Computed values

Calculations on an O atom (bonded to 2 In and 1 Ga; 3.08 Å from the defect) at an O vacancy holding two H (charge 0; as two H on metals; the missing O was bonded to 2 In and 1 Ga; nearest metals Ga at 1.8 Å, In at 2.3 Å, In at 2.4 Å, Ga at 3.2 Å and Ga at 3.4 Å) in low-density amorphous InGaZnO4 (5.24 g/cm³) with HSE06 on r²SCAN geometries (remark: such values missed their lab check; a learned potential made the glass) yield a quadrupole coupling C_Q of ¹⁷O of 5.29 MHz.